Calculated properties

At the r2SCAN+rVV10 level, Hf$_2$ZrTiN$_4$Br$_4$ (Fmm2, no. 42) (remark: doubtful: it includes the strain energy of another functional's geometry) shows an E$_{mix}$ (ref. HfZrN$_2$Br$_2$ and HfTiN$_2$Br$_2$, both Pmm2) of -0.704 meV atom⁻¹.